Task: estimate the GGA-PBEsol result for Cs$_{2}$K$_{2}$Mg$_{4}$Sb$_{3}$As (No. 107).
Answer: volume per atom 32.5 Å^3/atom

Task: estimate the HSE result for Br substituting for I in a sheet of AcFI2 (1 in 18).
Answer: ionization energy 7.40 eV

Q: What does r²SCAN give for a (1 1 0) slab of TiTaFeCo intermetallic (No. 216) (thickness t = 8.4 Å) (remark: doubtful)?
A: The mean NN distance is 2.509 Å, the separation of the film's two opposite outermost atomic planes is 6.546 Å and the shortest nearest-neighbor distance is 2.408 Å.

Q: What does HSE12s give for a (1 1 0) slab of TaTcIrAl intermetallic (No. 216) (thickness t = 8.7 Å)?
A: The computed E$_{gap}$ is 0.00 eV.